Calculated properties

orthorhombic BaTiO3 (BTO) (#38), substitutional phosphorus impurity at the oxygen site (next to 2 Ti), 1-in-18 replacement by PBE+U => total magnetization of the cell 1 μB, maximum local spin moment 0.582 μB
2H beta-gallium selenide, substitutional bismuth impurity at the selenium site, 6.25% Bi-doped by PBE+D3(BJ) (remark: doubtful) => total magnetization of the cell 0.422 μB, maximum local spin moment 0.071 μB
tetragonal ZrHfGe2O8 (#82), substitutional gallium impurity at the germanium site (site 2 of 2), 25% Ga-doped by BLYP => total magnetization of the cell 1 μB, maximum local spin moment 0.124 μB
orthorhombic LiC (#71), substitutional boron impurity at the carbon site, 1-in-16 replacement by PBEsol => total magnetization of the cell 1 μB, maximum local spin moment 0.340 μB